Simulation summary

With r2SCAN+rVV10, we obtain for the reaction Ru(tmm)(CO)3 → C7H5O3Ru* + H* (by C-H scission; Ru(tmm)(CO)3 = tricarbonyl(trimethylenemethane)ruthenium) at a full inhibitor layer of ethanethiol (bound by EtSH → C2H5S* + ½ H2; 6.3 per nm²), less one molecule per cell, on bare Ru(0001) (1.57 nm² cell) (remark: not checked against measurements; an unconfirmed saddle; the inhibitors move aside, over an unknown barrier) a transition-state level, with the zero of energy at the separated reactants of 1.72 eV, an activation energy from the adsorbed state of 2.23 eV and a shift of the transition-state energy by the inhibitor, inhibited less uninhibited surface, each at its best site of 5.35 eV.
With r2SCAN+rVV10, we obtain for the reaction [C2H3O2]* + Ru(PhEt)(Et-chd) → [C2H3O2]Ru(PhEt)* + Et-chd (Ru(PhEt)(Et-chd) = (1-ethyl-1,4-cyclohexadiene)(ethylbenzene)ruthenium) at a full inhibitor layer of acetic acid (bound by AcOH + NH2* → C2H3O2* + NH3; 4.3 per nm²) on a-Si3N4 with 4.3 NH2/nm² and 4.3 NH/nm² (1.16 nm² surface unit cell) (remark: not checked against measurements; from a constrained structure, not a true saddle; its edge-sharing tetrahedra may be unusually reactive; one patch of a glass that a learned potential made; the products lie above the transition state; the slab has a lower form) a transition-state level, with the zero of energy at the separated reactants of 1.65 eV.
With rev-vdW-DF2//r2SCAN+rVV10, we obtain for the reaction O-H* + RuO4 → O-RuO3(OH)* on a-Al2O3 (7.2 OH/nm²) (1.11 nm² surface unit cell) (remark: r2SCAN+rVV10 missed its lab check on barriers; one patch of a glass that a learned potential made; other bonds change too; the slab has a lower form) a transition-state level, with the zero of energy at the separated reactants of 0.53 eV.
With r2SCAN+rVV10, we obtain for the reaction HfCp(NMe2)3 → Hf(C5H5)(NMe2)2* + NMe2* (HfCp(NMe2)3 = (cyclopentadienyl)tris(dimethylamido)hafnium) at a full inhibitor layer of butylamine (bound by BuNH2 → C4H10N* + ½ H2; 6.1 per nm²), less one molecule per cell, on bare W(110) slab (1.48 nm² surface unit cell) (remark: not checked against measurements; from a constrained structure, not a true saddle) a transition-state level, with the zero of energy at the separated reactants of 6.89 eV, an activation energy from the adsorbed state of 7.63 eV and a shift of the transition-state energy by the inhibitor, inhibited less uninhibited surface, each at its best site of 9.85 eV.
With RPBE//r2SCAN+rVV10, we obtain for the reaction Cl(g) + H* → HCl(g) (abstraction by a radical) at a surface Si atom at a step's edge on H-covered Si(001)-2×1 with unrebonded SB steps (4.73 nm² cell) (remark: r2SCAN+rVV10 missed its lab check on barriers; a barrierless path may exist; other bonds change too) a ΔE‡ measured from the infinitely separated reactants of -0.56 eV and a reverse activation barrier measured from the adsorbed final state of 0.58 eV.
Calculations on the reaction [C6H17N2Si]* + Mo(MeCp)(CO)2(NO) → [C6H17N2Si]Mo(MeCp)(CO)(NO)* + CO (Mo(MeCp)(CO)2(NO) = dicarbonyl(methylcyclopentadienyl)(nitrosyl)molybdenum) at a full inhibitor layer of bis(dimethylamino)dimethylsilane (bound by SiMe2(NMe2)2 → SiC6H17N2* + ½ H2; 2.0 per nm²) on bare Mo(110) (1.54 nm² cell) with rev-vdW-DF2//r2SCAN+rVV10 (remark: not checked against measurements; an unconfirmed saddle) yield a transition-state level, with the zero of energy at the separated reactants of 1.74 eV and an activation energy from the adsorbed state of 2.34 eV.
Calculations on the reaction O-H* + Hf(NO3)4 → O-Hf(NO3)3* + HNO3 at a full inhibitor layer of acetic acid (bound by AcOH + OH* → C2H3O2* + H2O; 3.4 per nm²), less one molecule per cell, on a-SiO2 (4.1 OH/nm²) (1.45 nm² surface unit cell) with rev-vdW-DF2//r2SCAN+rVV10 (remark: not checked against measurements; one patch of a glass that a learned potential made; the slab has a lower form) yield a transition-state level, with the zero of energy at the separated reactants of -0.40 eV, an activation energy from the adsorbed state of 0.81 eV, a shift of the transition-state energy by the inhibitor, inhibited less uninhibited surface, each at its best site of -0.15 eV, a reaction energy to the adsorbed products, relative to the separated reactants of -0.43 eV and a reaction energy to the fully separated products, referenced to the separated reactants of -0.04 eV.
With optB88-vdW//r2SCAN+rVV10, we obtain for the reaction O-[C4H12NSi]* + Hf(OtBu)4 → O-Hf(OtBu)3* + [C4H12NSi]OtBu (Hf(OtBu)4 = tetrakis(tert-butoxo)hafnium) at a full inhibitor layer of bis(dimethylamino)dimethylsilane (bound by SiMe2(NMe2)2 + H* → SiC4H12N* + C2H7N; 1.7 per nm²) on a-HfO2 (6.7 OH/nm²) (1.19 nm² surface unit cell) (remark: not checked against measurements; from a constrained structure, not a true saddle; one patch of a glass that a learned potential made) a transition-state level, with the zero of energy at the separated reactants of 1.00 eV.
With PBE0-D3(BJ) on r2SCAN+rVV10 geometries, we obtain for the reaction P-O + HF → P-F + H-O of one molecule with one P-O bond in PSG with a 1:8 P:Si atomic ratio (modeled as Si32P4O74) (single 1.58 Å bond picked for low TS energy, attacked P 4-fold coordinated by O, leaving O 2-fold coordinated by P, bond angle at that O 132°) (remark: barely checked against measurements; the glass is a bond-switching model; other bonds change too; probably about 0.2 eV too low, to judge by coupled cluster on molecules; the highest of 3 saddles; the H passes by way of another atom; a higher saddle may lie on the way) an energy of the transition state with respect to the separated reactants (free molecule and glass) of 0.54 eV.
Calculations on the reaction Ru(EtCp)2 → Ru(EtCp)* + EtCp* (Ru(EtCp)2 = bis(ethylcyclopentadienyl)ruthenium) at a full inhibitor layer of 3-hexyne (bound by hexyne → C6H9* + ½ H2; 2.7 per nm²) on bare Cu(111) (1.48 nm² cell) with r2SCAN+rVV10 (remark: not checked against measurements; a surface atom is drawn up, over an unknown barrier; from a constrained structure, not a true saddle) yield a transition-state level, with the zero of energy at the separated reactants of 3.38 eV, an activation energy from the adsorbed state of 4.06 eV and a shift of the transition-state energy by the inhibitor, inhibited less uninhibited surface, each at its best site of 3.52 eV.
Calculations on the reaction Si-O + H2O → Si-OH + H-O of one molecule with one Si-O bond in a-SiOCN containing 11 at.% H (Si40O40N18C10H14 cell) (a single typical 1.62 Å bond between the attacked Si (bound to 3 O, 1 N) and the leaving O (bound to 2 Si, bond angle 120°)) with r2SCAN on r2SCAN+rVV10 geometries (remark: barely checked against measurements; the glass is a bond-switching model; probably about 0.2 eV too low, to judge by coupled cluster on molecules; the attacked bond doesn't fully break) yield an energy of the transition state with respect to the separated reactants (free molecule and glass) of 1.82 eV and a ΔE‡ relative to the molecule's lowest minimum beside the bond of 2.28 eV.